Simulation summary

Crystal & Space group & Case & expt. & Theory & Remark & Result \\
\hline
CoF7NiSr & C2, monoclinic & - & - & PBE+U & - & unit cell dimension a 10.80 Å; unit-cell edge length b 9.890 Å; unit cell dimension c 5.428 Å; conventional unit-cell parameter β 118.5 deg \\
FePd & R-3m, rhombohedral & - & - & PBE & - & unit cell dimension a 2.718 Å; unit cell dimension c 13.05 Å; D_calc 9.684 g/cm³; mean nearest-neighbour distance 2.682 Å \\
CdPbPCl & P3m1 & - & - & rev-vdW-DF2 & - & unit cell dimension a 3.419 Å; unit cell dimension c 20.03 Å; D_calc 6.320 g/cm³; mean nearest-neighbour distance 2.816 Å \\
GaInNSb & R3m, rhombohedral & biaxially strained by +2% in the (0001) plane & - & PBEsol & - & unit cell dimension a 3.949 Å; unit cell dimension c 19.48 Å; D_calc 6.066 g/cm³; mean nearest-neighbour distance 2.194 Å; shortest center-to-vertex distance in the N coordination polyhedron 1.932 Å; d_max from N to its first coordination shell 1.932 Å \\
EuSr & Cmmm, orthorhombic & - & - & PBEsol & - & unit cell dimension a 4.434 Å; unit-cell edge length b 6.359 Å; unit cell dimension c 6.376 Å; D_calc 4.425 g/cm³; mean nearest-neighbour distance 3.876 Å \\
W2TiRuO8 & P2/m & +1% biaxial strain in the (001) plane & - & PBE & - & unit cell dimension a 4.876 Å; unit-cell edge length b 2.894 Å; unit cell dimension c 9.518 Å; D_calc 7.970 g/cm³; mean nearest-neighbour distance 1.961 Å; shortest center-to-vertex distance in the Ru coordination polyhedron 2.034 Å \\
TaWGe2Si2 & C2/m & +3% biaxial strain in the (010) plane & - & PBEsol & - & unit cell dimension a 9.032 Å; unit-cell edge length b 3.204 Å; unit cell dimension c 6.757 Å; D_calc 10.37 g/cm³; mean nearest-neighbour distance 2.698 Å; shortest center-to-vertex distance in the Si coordination polyhedron 2.694 Å \\
WMoN2 & P3m1 & - & - & PBE & - & unit cell dimension a 2.939 Å; unit cell dimension c 6.355 Å; D_calc 10.75 g/cm³; mean nearest-neighbour distance 1.994 Å; shortest center-to-vertex distance in the Mo coordination polyhedron 2.003 Å; d_max from Mo to its first coordination shell 2.059 Å \\
cubic Cl6K2Te & Fm-3m, cubic & - & a = 10.16 Å (K2PtCl6 type (J1_1)); Cl6K2Te (phase not stated): density = 2.68 g/cm³ & PBEsol & - & unit cell dimension a 10.08 Å; D_calc 2.715 g/cm³; mean nearest-neighbour distance 2.762 Å \\
gamma-GaSe & R3m & - & a = 3.755, c = 23.92 Å (γ); GaSe (hexagonal): density = 5.03 g/cm³ (300 K) & PBE+D3(BJ) & - & unit cell dimension a 3.773 Å; unit cell dimension c 23.76 Å; D_calc 5.057 g/cm³; mean nearest-neighbour distance 2.460 Å \\
AlAsGaN & P3m1, trigonal & uniaxially strained by +1.5% along [0001] & - & PBE & - & unit cell dimension a 3.546 Å; unit cell dimension c 6.139 Å; D_calc 4.611 g/cm³; mean nearest-neighbour distance 2.115 Å; shortest center-to-vertex distance in the As coordination polyhedron 2.354 Å; d_max from As to its first coordination shell 2.534 Å \\
Cu3In2O6Sc & C2/m, monoclinic & biaxially strained by +0.8% in the (001) plane & - & PBEsol & - & unit cell dimension a 5.730 Å; unit-cell edge length b 9.927 Å; unit cell dimension c 6.015 Å; D_calc 5.744 g/cm³; mean nearest-neighbour distance 1.908 Å; shortest center-to-vertex distance in the O coordination polyhedron 1.819 Å \\
Cd2Zn & P63/mmc, hexagonal & at 6 GPa & - & PBE & - & unit cell dimension a 4.709 Å; unit cell dimension c 5.832 Å; D_calc 8.604 g/cm³; mean nearest-neighbour distance 2.785 Å; ⟨d⟩ from the Zn site to its 11 NNs 2.955 Å \\
AlInN10Sc8 & P2/m, monoclinic & biaxially strained by +4.5% in the (001) plane & - & LDA & - & unit cell dimension a 5.676 Å; unit-cell edge length b 3.276 Å; unit cell dimension c 12.54 Å; D_calc 4.621 g/cm³; mean nearest-neighbour distance 2.221 Å; shortest center-to-vertex distance in the In coordination polyhedron 2.299 Å \\
Ba2O6SnTi & P4/mmm, tetragonal & biaxially strained by +0.5% in the (001) plane & - & PBE & - & unit cell dimension a 4.140 Å; unit cell dimension c 8.170 Å; D_calc 6.372 g/cm³; mean nearest-neighbour distance 2.196 Å; shortest center-to-vertex distance in the Ti coordination polyhedron 1.962 Å; d_max from Ti to its first coordination shell 2.070 Å \\
C2GaInMn6 & P4/mmm, tetragonal & biaxially strained by -3% in the (001) plane & - & PBE & - & unit cell dimension a 3.745 Å; unit cell dimension c 8.000 Å; D_calc 7.965 g/cm³; mean nearest-neighbour distance 2.054 Å; shortest center-to-vertex distance in the Mn coordination polyhedron 1.878 Å; d_max from Mn to its first coordination shell 2.012 Å \\
FeO2SSr & P4/mmm, tetragonal & - & - & LDA & - & unit cell dimension a 3.881 Å; unit cell dimension c 4.454 Å; D_calc 5.138 g/cm³; mean nearest-neighbour distance 2.158 Å \\
Cr & Im-3m, cubic & - & a = 2.885 Å (bcc), density = 7.19 g/cm³ (bcc, 293 K) & PBE & doubtful & unit cell dimension a 2.845 Å; D_calc 7.496 g/cm³; mean nearest-neighbour distance 2.464 Å \\
LiNPb & P42/mmc, tetragonal & - & - & PBE & - & unit cell dimension a 3.860 Å; unit cell dimension c 6.975 Å; D_calc 7.292 g/cm³; mean nearest-neighbour distance 2.154 Å; shortest center-to-vertex distance in the Pb coordination polyhedron 2.601 Å; d_max from Pb to its first coordination shell 2.601 Å \\
PtPd3Ni2Si3 & Amm2 & +1% uniaxial strain along [100] & - & PBEsol & - & unit cell dimension a 3.556 Å; unit-cell edge length b 10.52 Å; unit cell dimension c 6.255 Å; D_calc 10.16 g/cm³; mean nearest-neighbour distance 2.355 Å; shortest center-to-vertex distance in the Ni coordination polyhedron 2.295 Å \\
MgNi3O4 & R-3m, rhombohedral & at 6 GPa & - & PBEsol & - & unit cell dimension a 5.802 Å; unit cell dimension c 7.079 Å; D_calc 6.382 g/cm³; mean nearest-neighbour distance 2.049 Å; shortest center-to-vertex distance in the Ni coordination polyhedron 2.049 Å; d_max from Ni to its first coordination shell 2.049 Å \\
PdPtSi2 & Pmc21, orthorhombic & biaxially strained by +2.4% in the (010) plane & - & r2SCAN & - & unit cell dimension a 3.629 Å; unit-cell edge length b 5.912 Å; unit cell dimension c 5.716 Å; D_calc 9.687 g/cm³; mean nearest-neighbour distance 2.434 Å; shortest center-to-vertex distance in the Si coordination polyhedron 2.414 Å \\
wurtzite AlSb & P63mc, hexagonal & biaxially strained by +2.4% in the (11-20) plane & unstrained AlSb (cubic, F-43m): density = 4.26 g/cm³ (298 K) & PBE & - & unit cell dimension a 4.460 Å; unit cell dimension c 7.407 Å; D_calc 3.946 g/cm³; mean nearest-neighbour distance 2.714 Å; shortest center-to-vertex distance in the Al coordination polyhedron 2.714 Å; d_max from Al to its first coordination shell 2.755 Å \\
F6LiNa5 & C2/m, monoclinic & uniaxially strained by -1% along [100] & - & PBE & - & unit cell dimension a 16.75 Å; unit-cell edge length b 3.263 Å; unit cell dimension c 5.650 Å; D_calc 2.688 g/cm³; mean nearest-neighbour distance 2.254 Å; shortest center-to-vertex distance in the F coordination polyhedron 2.176 Å \\
BaZrNi10 & P6/mmm & +1% biaxial strain in the (0001) plane & - & PBE & - & unit cell dimension a 4.954 Å; unit cell dimension c 7.967 Å; D_calc 7.998 g/cm³; mean nearest-neighbour distance 2.494 Å; shortest center-to-vertex distance in the Ni coordination polyhedron 2.399 Å; d_max from Ni to its first coordination shell 2.860 Å \\
C5TiW3Zr & R3m, rhombohedral & biaxially strained by +1.2% in the (0001) plane & - & PBEsol & - & unit cell dimension a 3.151 Å; unit cell dimension c 37.59 Å; D_calc 11.56 g/cm³; mean nearest-neighbour distance 2.188 Å; shortest center-to-vertex distance in the Zr coordination polyhedron 2.277 Å; d_max from Zr to its first coordination shell 2.319 Å \\
F2Sn & P41212, tetragonal & biaxially strained by -1% in the (110) plane & unstrained F2Sn (monoclinic, C2/c): density = 4.8749 g/cm³ (single crystal, 293 K, buoyancy) & PBE & - & unit cell dimension a 5.263 Å; unit cell dimension c 8.498 Å; D_calc 4.422 g/cm³; mean nearest-neighbour distance 2.123 Å; shortest center-to-vertex distance in the Sn coordination polyhedron 2.123 Å; d_max from Sn to its first coordination shell 2.370 Å \\
Ru & - & biaxially strained by +1% in the (0001) plane & unstrained Ru (hcp (A3), P63/mmc): a = 2.705, c = 4.281 Å (293 K); unstrained Ru (hcp, P63/mmc): density = 12.3 g/cm³ (300 K) & PBEsol & - & unit cell dimension a 2.719 Å; unit cell dimension c 4.221 Å; D_calc 12.42 g/cm³; mean nearest-neighbour distance 2.630 Å; shortest center-to-vertex distance in the Ru coordination polyhedron 2.630 Å; d_max from Ru to its first coordination shell 2.719 Å \\
CoNiSi & F-43m & - & - & PBEsol & - & unit cell dimension a 5.291 Å; D_calc 6.533 g/cm³; mean nearest-neighbour distance 2.291 Å \\
Co3ZnSi5 & P3m1 & +3.6% biaxial strain in the (0001) plane & - & PBE & - & unit cell dimension a 3.924 Å; unit cell dimension c 9.218 Å; D_calc 5.169 g/cm³; mean nearest-neighbour distance 2.322 Å; shortest center-to-vertex distance in the Zn coordination polyhedron 2.411 Å; strain along the (0001) plane normal -3.823 % \\
Ge4NiPt2Zr & Pm, monoclinic & uniaxially strained by -1% along [010] & - & PBEsol & - & unit cell dimension a 5.819 Å; unit-cell edge length b 3.726 Å; unit cell dimension c 6.063 Å; D_calc 10.50 g/cm³; mean nearest-neighbour distance 2.475 Å; shortest center-to-vertex distance in the Pt coordination polyhedron 2.509 Å \\
HgMg2STe3Zn & Pmm2, orthorhombic & - & - & r2SCAN & - & unit cell dimension a 4.374 Å; unit-cell edge length b 8.936 Å; unit cell dimension c 6.103 Å; D_calc 5.078 g/cm³; mean nearest-neighbour distance 2.595 Å; shortest center-to-vertex distance in the Zn coordination polyhedron 2.500 Å \\